Compound  Space group  System  Functional  Remark  Result
Pd3In  P63/mmc  neutral Pd vacancy, 24-atom cell, Pd-rich  PET-OMat-S (machine-learned potential)  -  formation energy 1.11 eV
alpha-elemental tin(311) surface  -  film thickness: 7.9 Å, termination: H  PBEsol+D3(BJ)  doubtful: it includes the strain energy of another functional's geometry  surface energy referenced to the bulk and molecular H2 0.721 J m-2
AgAu2Mg2(100) surface  P4/mbm  11.2-Å-thick slab  r2SCAN meta-GGA  -  DOS near E_F (about ±0.2 eV) 0.341 states/eV per atom
In2Hf4BN(10-10) surface  P-3m1  5.8-Å-thick slab  HISS  -  computed band gap E_g 0.00 eV
AlIn4As3Sb2(010) surface  Cm  4.4-Å-thick slab  r2SCAN+D4  doubtful: it includes the strain energy of another functional's geometry  γ_surf 0.52 J m-2
Al2Ga3P5(100) surface  Imm2  5.8-Å-thick slab  DFT (PBEsol)  -  computed lowest direct band-gap energy E_dir 0.650 eV
β-MoB2  R-3m  Sc substituting for Mo, 1 in 8  r2SCAN+SOC  -  DOS near E_F (about ±0.4 eV) 0.239 states/eV per atom
YAuGa6  P4/mmm  Pd substituting for Au, 1 in 4  r2SCAN meta-GGA  -  a 4.430 angstrom; cell length c 7.709 angstrom; mean dopant-site bond length (CN = 8) 2.555 angstrom; ΔV_atom/V_atom -1.016 %
ScAlO3  P21/m  -  HSE12s  -  computed lowest direct band-gap energy E_dir 7.382 eV
TaRuCoZn  F-43m  (110) surface, 16.9 Å film  SevenNet-0 (machine-learned potential)  -  γ_surf 1.66 J m-2
Ag2AsSe3(010) surface  Imm2  6.0-Å-thick slab  HSE06 hybrid DFT  doubtful: it includes the strain energy of another functional's geometry  γ_surf 0.17 J m-2
Ti3InS6  R-3  Al substituting for In, 1 in 4  GFN1-xTB (tight binding)  -  DOS near E_F (about ±0.4 eV) 2.029 states/eV per atom
NbZrHf2S8  Pm  neutral missing S atom (site 1 of 8), supercell size: 24 atoms, reference: pure elements  r2SCAN meta-GGA  doubtful: it includes the strain energy of another functional's geometry  formation energy 3.35 eV
In2Al2NP3  Cm  -  HSE06 hybrid DFT  -  computed band gap E_g 0.00 eV
CuCo4Ti5  P4/mmm  -  DFT (PBEsol)  without LO-TO splitting  highest phonon wavenumber at q = 0 (without LO–TO splitting) 297 cm⁻¹
Sb2SeTe2  P-1  -  PBEsol+D3(BJ)  doubtful: it includes the strain energy of another functional's geometry  formation energy -0.12 eV per atom
AgRh4La2As3  C222  Rh-site Cu (site 2 of 3), sublattice concentration 1/12  DFT (PBEsol)  -  DOS near E_F (about ±0.4 eV) 0.567 states/eV per atom
Ba2SeH2  P-3m1  (10-11) surface, 10.4 Å film  r2SCAN meta-GGA  -  γ_surf 0.69 J m-2
ZnCu3Ni4  I4/mmm  Zn-site Ga, sublattice concentration 1/4  r2SCAN meta-GGA  -  substitution energy -0.86 eV
IrGeSe(100) surface  P2_1  11.2-Å-thick slab  DFT (PBEsol)  -  workfunction 5.01 eV
Ru2YLaSi2  P4mm  -  HSEsol  -  DOS near E_F (about ±0.4 eV) 0.491 states/eV per atom
GeSiO4  Pc  -  LAK  doubtful: it includes the strain energy of another functional's geometry  formation energy -2.45 eV per atom
ScFeAl  Amm2  -  PBEsol+DMFT  -  maximum PM-phase persistent d-shell moment 1.309 μ_B; largest instantaneous d-shell moment m_inst 2.160 μ_B
PoHgSe2  C2/m  2D sheet, layer count 1  HSE06+D3  -  computed lowest direct band-gap energy E_dir 2.242 eV; hole effective mass (harmonic mean over directions) 2.517 m_e
Fe2CoNi3  Cmmm  (010) surface, 5.2 Å film  r2SCAN meta-GGA  doubtful  spin polarization around the Fermi energy -72.65 %
AuZn5  P21/m  -  MACE-MPA-0 (machine-learned potential)  doubtful  formation energy -0.09 eV per atom
TaSSe  -  2D sheet  optB88-vdW  doubtful  workfunction 5.97 eV
TaHf4C3N2  Cm  neutral missing N atom (next to 4 Hf and 2 Ta), periodic cell with 30 atoms  DFT (PBEsol)  -  DOS near E_F (about ±0.4 eV) 0.257 states/eV per atom
Nb4Ta(001) surface  I4/m  4.9-Å-thick slab  r2SCAN meta-GGA  -  workfunction 3.66 eV
Al4CuNiRu2  I4mm  -  DFT (PBEsol)  -  mean atomic volume 12.8 Å^3/atom
Ga2RuCa  R-3m  Ru-site Co, sublattice concentration 1/8  HSEsol  -  DOS near E_F (about ±0.4 eV) 0.378 states/eV per atom
Ta2W2Se7Te  Pm  neutral Te-on-Ta antisite (next to 6 Se), 24-atom cell  OFR2  -  DOS near E_F (about ±0.4 eV) 0.428 states/eV per atom